MgCd7Ga [Fmm2] was studied in SevenNet-l3i5 (machine-learned potential), where its volume equals 22.3 Å^3/atom. Within PET-OMat-S (machine-learned potential), monoclinic Ga2In4PSb5 [C2] is found to have a volume of 26.2 Å^3/atom. Within AM05, orthorhombic Au2Ca2Cu [Immm] (remark: doubtful: it relaxed to a cell whose proportions differ from the given one's by over 8%) is found to have a volume of 22.0 Å^3/atom. Within r2SCAN+D3(BJ), triclinic Br5ClIrLi2 [P1] is found to have a volume of 23.4 Å^3/atom. rhombohedral Ba2CaSr [R3m] was studied in GGA-PBEsol, where its volume equals 51.6 Å^3/atom. Within GGA-PBEsol, TiNbTa8Mo2 [P-1] is found to have a volume of 17.1 Å^3/atom. Ba2Mg3Pt2 [C2/m] was studied in r²SCAN, where its volume equals 26.5 Å^3/atom. Within r²SCAN, monoclinic AgCdInS3 [Cm] is found to have a volume of 24.9 Å^3/atom.